DFT results

When hexagonal Sr<sub>3</sub>RhIn<sub>3</sub>Sn<sub>2</sub> [P-62m] is calculated with PBEsol, the atomic volume is 26.7 Å³ per atom.

When cubic Nb<sub>6</sub>GaGe [Pm-3] is calculated with PBEsol, the atomic volume is 16.7 Å³ per atom.

We ran MACE-MPA-0+D3(BJ) (machine-learned potential) on orthorhombic Zr<sub>4</sub>N<sub>4</sub>BrClI<sub>2</sub> [Fmm2] and found that its atomic volume is 22.6 Å³ per atom.

When tetragonal Ba<sub>8</sub>LaYO<sub>10</sub> [P4] is calculated with PBEsol, the atomic volume is 19.3 Å³ per atom.